Calculated properties

* KAg3Li4S4 [P-43m, No. 215]: DFT (PBE) hole mass (harmonic mean over directions) 0.500 m_e
* NaCuCdTe2 [P-4m2, No. 115]: SCAN hole mass (harmonic mean over directions) 0.211 m_e
* ScInN2 [R-3m]: LDA (VWN) hole mass (harmonic mean over directions) 0.409 m_e
* 3C-SiC [F-43m], -1.2% uniaxial strain along [001]: WC hole mass (harmonic mean over directions) 0.550 m_e, energy relative to the unstrained cell 1.680 meV/atom, uniaxial stress, positive in tension -3.746 GPa [lab value: unstrained SiC (3C, F-43m): hole mass 0.45 m_e]
* RbAuSe [Cmcm, No. 63], +0.8% biaxial strain in the (100) plane: r2SCAN meta-GGA hole mass (harmonic mean over directions) 0.812 m_e
* Bi2Te3, sheet: PBE+D3(BJ) (remark: doubtful) hole mass (harmonic mean over directions) 0.486 m_e
* BST50 (BaSrTi2O6) [R3m, No. 160], -1.6% biaxial strain in the (0001) plane: optB88-vdW (remark: doubtful) hole mass (harmonic mean over directions) 1.223 m_e
* Ga2Al3P3As2 [R3m]: DFT (PBE) hole mass (harmonic mean over directions) 0.231 m_e
* germanium carbide (GeC) [R-3m, No. 166], at 1.5 GPa: PBE+D3(BJ) hole mass (harmonic mean over directions) 0.765 m_e
* ordered Hf0.25Ti0.75O2 [Cmmm, No. 65], +3% biaxial strain in the (010) plane: DFT (PBE) hole mass (harmonic mean over directions) 2.553 m_e, energy relative to the unstrained cell 32.58 meV/atom, mean in-plane stress, positive in tension 14.93 GPa
* PbMgSSe [Pmm2, No. 25]: r2SCAN meta-GGA (remark: doubtful) hole mass (harmonic mean over directions) 0.641 m_e
* Sr2HfTiO6 [Amm2, No. 38], -2.4% biaxial strain in the (001) plane: DFT (PBEsol) (remark: doubtful) hole mass (harmonic mean over directions) 1.481 m_e, energy relative to the unstrained cell 16.36 meV/atom
* NaAuC2N2 [R-3, No. 148], at 2.5 GPa: r²SCAN+rVV10 (remark: doubtful) hole mass (harmonic mean over directions) 0.234 m_e
* orthorhombic calcium bromide: DFT-LDA hole mass (harmonic mean over directions) 0.803 m_e
* Sr2OI2 [Cmmm]: DFT (PBEsol) (remark: doubtful) hole mass (harmonic mean over directions) 0.518 m_e
* ordered Sn0.125Ge0.875Se [Cm, No. 8]: rev-vdW-DF2 hole mass (harmonic mean over directions) 0.366 m_e
* MgZnW2O8 [P2, No. 3], +1% uniaxial strain along [001], other dimensions held: DFT (PBEsol) (remark: doubtful) hole mass (harmonic mean over directions) 2.342 m_e
* Sn5S2SeTe2 [I4mm, No. 107], on the lattice of Pb5S2SeTe2: MS2 hole mass (harmonic mean over directions) 0.449 m_e
* scandium niobate (ScNbO4) [P-4m2, No. 115], at 4 GPa: DFT-LDA hole mass (harmonic mean over directions) 1.296 m_e
* ordered Al0.75In0.25N [Cm, No. 8], +0.75% uniaxial strain along [010]: DFT (PBEsol) (remark: doubtful) hole mass (harmonic mean over directions) 0.916 m_e
* InAl2PAs2 [Imm2]: TPSS hole mass (harmonic mean over directions) 0.227 m_e
* MgScYO4 [Aem2, No. 39], at 6 GPa: r2SCAN meta-GGA (remark: doubtful) hole mass (harmonic mean over directions) 2.666 m_e
* PbZnTe2 [P-4m2, No. 115]: LAK hole mass (harmonic mean over directions) 0.453 m_e
* Sn3HfTi2O9 [P4mm, No. 99]: RPBE hole mass (harmonic mean over directions) 0.562 m_e
* Pb2SrZr3O9 [P4/mmm, No. 123]: DFT (PBE) (remark: doubtful) hole mass (harmonic mean over directions) 1.610 m_e
* Sc2InGa2N5 [Immm, No. 71]: DFT (PBEsol) (remark: doubtful) hole mass (harmonic mean over directions) 0.472 m_e
* P2S3 [Pnma]: PBE+D3(BJ) hole mass (harmonic mean over directions) 0.594 m_e
* ordered Ge0.5Si0.5O2 [Cc, No. 9]: DFT-LDA (remark: doubtful) hole mass (harmonic mean over directions) 6.960 m_e
* W3MoSe8 [Pmm2], at 6 GPa: DFT (PBEsol) hole mass (harmonic mean over directions) 0.699 m_e
* Li2AgAl3O6 [C2/m, No. 12]: PW91 (remark: doubtful) hole mass (harmonic mean over directions) 3.663 m_e
* GaAlP2 [P3m1], -1.6% uniaxial strain along [0001]: DFT (PBE) hole mass (harmonic mean over directions) 0.460 m_e
* SnSi3S8 [C2]: revPBE+D3(BJ) (remark: doubtful: it relaxed to a cell whose proportions differ from the given one's by over 8%) hole mass (harmonic mean over directions) 0.679 m_e